iron distannide (space group I4/mcm), -2.4% (001) biaxial strain, out-of-plane dimension fixed | WC | net magnetic moment: 0.43 μB/atom
MnBeTe2 (space group I-42d) | HSE (remark: not the ground state) | net magnetic moment: 1.25 μB/atom